gaseous Si(vinyl)Cl2, name: dichloro(vinyl)silicon by binary-encounter-Bethe (BEB) theory on Hartree-Fock orbitals with an ωB97M-V threshold (remark: not checked against measurements) -> peak electron-impact TICS 13.7 Å², energy of the electron-impact ionisation cross-section maximum 70 eV
Zr(NEtMe)4 adsorbed on β-Si3N4(0001) with 6.0 NH2 and 6.0 NH per nm², coverage 0.67 per nm², intact by RPBE-D3//r²SCAN+rVV10 (remark: not checked against measurements) -> adsorption energy E$_{ads}$ (negative = exothermic) -1.00 eV
OH* → H* + O* on Al-terminated Al$_{3}$Ta(110) by rev-vdW-DF2 (remark: this method missed its lab check) -> E$_{a}$ from the adsorbed reactant 0.94 eV
polar orthorhombic (Pca21) ZrO2 with Y on 12.5% of the cation sites and Mo on 6.25% of the cation sites, stress-free, one quasi-random Zr26Y4Mo2O64 cell, single domain, axis 1 the long one and 3 along the polarization as counted from fluorite by DFT-LDA (remark: not checked against measurements) -> effective d33,f of a film clamped by its substrate, along c -5.91 pm/V
gaseous GeH3(NH2), name: aminogermane by B2GP-PLYP-D3(BJ)//ωB97X-D3(BJ) (remark: not checked against measurements) -> VIE 9.78 eV, adiabatic ionization potential 9.02 eV
wurtzite CoO(0001) with 5.7 bridging OH per nm² (a model of native cobalt oxide), HfCl4 adsorbed on a full inhibitor layer of acetic acid (bound by AcOH + OH* → C2H3O2* + H2O; 5.7 per nm²), less one molecule per cell,, in-plane cell area 1.40 nm², pressure of the gas 10 Pa by transition-state theory on HSE06-D3(BJ)//r²SCAN+rVV10 (remark: not checked against measurements; with estimated vibrations) -> log10 of the fractional coverage of physisorbed or chemisorbed intact molecules in equilibrium with the gas at 250 °C, not counting reactions 0.0
the gas-phase dissociative electron attachment e⁻ + CH3CHFCH3 → CH3CHF⁻ + CH3, parent molecule: 2-fluoropropane by B2GP-PLYP-D3(BJ)//ωB97X-D3(BJ) (remark: not checked against measurements) -> thermochemical threshold at 0 K 3.81 eV
amorphous HfO$_{2}$ surface with an OH density of 6.7 nm⁻², reaction C4H12NOSi* + H2O → C4H13NOSi + OH* at a full inhibitor layer of bis(dimethylamino)dimethylsilane (bound by SiMe2(NMe2)2 + H* → SiC4H12N* + C2H7N; 1.7 per nm²), in-plane cell area 1.19 nm², pressure of the gas 10 Pa by transition-state theory on r²SCAN+rVV10 (remark: this method missed its lab check on layers' densities and losses; one patch of a glass that a learned potential made) -> decadic logarithm of the reaction probability per incident molecule at 250 °C -6.6
aqueous cleavage of the Ge-N bond of Ge(OH)3-NHGeH3 (a cluster model of germanium oxynitride) by OH⁻, plus 3 explicit H2O, etchant conc. 1 M, proceeding associatively by ωB97M-V/C-PCM//B3LYP-D4 (remark: this method missed its lab check; the change with temperature is unreliable) -> per-bond log10 TST rate (rate in s⁻¹) for 1 M etchant at T = 80 °C 7.1
gas-phase reaction Ru(C2H5)Cp(CO)2 + C6H5OH → Ru(OC6H5)(C2H5)(CO)2 + CpH, second reactant: a molecular model of a phenolic hydroxyl; surface modeled: an oxidised carbon mask, or a resist by ωB97M-V//ωB97X-D3(BJ) -> ratio of the Eckart tunneling-corrected to the uncorrected rate constant for the highest TS at 100 °C 1, ratio of the Eckart tunneling-corrected to the uncorrected rate constant for the highest TS at 200 °C 1, ratio of the Eckart tunneling-corrected to the uncorrected rate constant for the highest TS at 300 °C 1, ratio of the Eckart tunneling-corrected to the uncorrected rate constant for the highest TS at 400 °C 1
ordered In$_{0.25}$Al$_{0.75}$P [P$\bar{4}$3m, #215], Ag$_{Al}$, ordered alloy by DD-RSH-CAM -> d$_{NN}$(Ag–P) at q = -2 2.49 Å, Ag off-site displacement, q = -2 0.01 Å
amorphous Al2O3 with 7.2 OH per nm², surface Al atom (bonded to 5 O, and to O of the adsorbate; 2.1 Å below the adsorbate-free surface's top heavy atom) beside intact adsorbed CoCp(CO)2, coverage 0.90 per nm² by PBEsol ΔSCF on r²SCAN+rVV10 geometries (remark: its lab check passed, but had no case like this; one small patch, and a learned potential made the glass; the surface is metastable, as it has a lower form) -> Al 2p3/2 binding energy shift relative to the substrate peak 0.78 eV
molybdenum [Im$\bar{3}$m, #229], indium impurity atom on the (110) facet, unreconstructed vicinal (5 4 $\bar{1}$) surface, steps along [1$\bar{1}$1], terrace width 11.5 Å, one In per 8.1 Å of step length, In substituting for a surface-layer Mo atom in the middle of the terrace by DFT (PBEsol) -> height relative to the unrelaxed terrace 0.55 Å, minimum In-Mo distance 2.86 Å
Si(100)-(2×1), with one H on each dimer atom, etch step (*Si)2(*SiH)Si(NH2) + HCl(g) → (*Si)2SiCl(NH2) + *SiH2 (HCl breaking the Si-Si dimer bond), 1.18 nm² cell by HSE06-D3(BJ)//r²SCAN+rVV10 (remark: its k-points omit Γ, so the gap may be too wide) -> theoretical band gap of the thin slab before the reaction step, including surface states 2.10 eV, pre-reaction highest occupied energy level of the slab with respect to vacuum -5.23 eV, vacuum-referenced lowest unoccupied eigenvalue of the slab prior to the step -3.12 eV, theoretical energy gap E$_{g}$ of the thin slab with its surface states at the transition state 2.16 eV, theoretical HOMO–LUMO gap of the thin slab with the reaction products adsorbed, including surface states 2.17 eV
PdAl [P2$_{1}$3, #198], Al_Pd–Pd_i complex, energetically most favorable configuration among those sampled by PBEsol + dilute-defect thermodynamics (remark: not checked against measurements) -> effective defect formation energy E$_{f}$,eff from the local Arrhenius slope of concentration at 300 °C, stoichiometric compound 3.84 eV, apparent defect formation energy at 300 °C, 0.2 at.% excess Al 3.05 eV, apparent defect formation energy at 300 °C, 0.2 at.% excess Pd 4.64 eV
BC adsorbed on Si-terminated MnP-type RhSi(011) (axes b < a < c) by RPBE//rev-vdW-DF2 (remark: the same calculation in rev-vdW-DF2 missed its lab check) -> formation energy relative to BH$_{3}$(g), CH$_{4}$(g) and H$_{2}$(g) 2.40 eV